Compound  Symmetry  Functional  Remark  Enthalpy of mixing ΔH_mix from the Pm-3m end members VW and VFe [meV/atom]
V4FeW3  Im-3m  DFT-PBEsol  doubtful  17.26
V2FeW  P4/mmm  DFT-r2SCAN  doubtful: the cells may be in different spin or electronic states, so their differences needn't come from the stated change  105.5